Computed values

## clean GaN(10-10), surface Ga atom (bonded to 3 N, and to N of the adsorbate; level with the adsorbate-free surface's top heavy atom) beside reacted SiH3(NiPr2) (split into C6H16NSi (on Ga and N) and H (on Ga)), coverage 1.01 × 10¹⁴ cm⁻²
PBEsol ΔSCF on r²SCAN+rVV10 geometries results
remark: its lab check passed, but had no case like this; its calibration, in a metal, may not carry over; other products may be lower
Ga 2p3/2 core ionization energy (relative to the vacuum level of the surface with no adsorbate, calibrated using one experimental peak): 1121.88 eV

## pristine Cu(111), Ga atom (bonded to 3 F, and to Cu of the surface) of intact adsorbed GaF3, coverage 1.14 × 10¹⁴ cm⁻²
r²SCAN ΔSCF on r²SCAN+rVV10 geometries results
remark: its lab check passed, but had no case like this; its calibration, in a metal, may not carry over
BE(Ga 2p3/2) relative to the Fermi edge with single-line experimental calibration: 1116.25 eV